Formula & Space group & System & Functional & Remark & Result \\
\hline
SnGeTe2 & P4/mmm & - & PET-OMat-S (machine-learned potential) & - & lowest optical phonon frequency at Γ (imaginary shown as negative) -102.6 1/cm \\
Fe2NbZr & Amm2 & - & PET-OMat-S (machine-learned potential) & doubtful: it relaxed to a cell whose proportions differ from the given one's by over 8% & lowest optical phonon frequency at Γ (imaginary shown as negative) 136.0 1/cm \\
Ti2LiLaO6 & P4/mmm & - & PBE & - & lowest optical phonon frequency at Γ (imaginary shown as negative) -214.8 1/cm \\
Al4CoRh & P4/mmm & - & LDA & - & lowest optical phonon frequency at Γ (imaginary shown as negative) 146.7 1/cm \\
SiGe & Pmma & +3% biaxial strain in the (010) plane & LDA & - & lowest optical phonon frequency at Γ (imaginary shown as negative) 108.0 1/cm \\
K2HF & P4/mmm & +3% (110) biaxial strain & r²SCAN & - & lowest optical phonon frequency at Γ (imaginary shown as negative) 86.01 1/cm; ⟨ε_∞⟩ 2.213; direction-averaged n(0) 1.488 \\
Cu2Cs2Br5I & Fmm2 & - & PBE & - & lowest optical phonon frequency at Γ (imaginary shown as negative) 20.61 1/cm \\
GeSi3 & P2/m & -2.4% (100) biaxial strain & LDA & - & lowest optical phonon frequency at Γ (imaginary shown as negative) 73.56 1/cm \\
Fe2GdGe2 & I4/mmm & - & PET-OMat-S (machine-learned potential) & - & lowest optical phonon frequency at Γ (imaginary shown as negative) 108.7 1/cm \\
GaIn5P6 & P3m1 & - & GFN1-xTB (tight binding) & - & lowest optical phonon frequency at Γ (imaginary shown as negative) 31.04 1/cm \\
B2 AuMg & Pm-3m & +3.6% uniaxial strain along [001] & SCAN & - & lowest optical phonon frequency at Γ (imaginary shown as negative) 205.6 1/cm \\
CeB6 & Pm-3m & - & PBEsol & - & lowest optical phonon frequency at Γ (imaginary shown as negative) 177.3 1/cm \\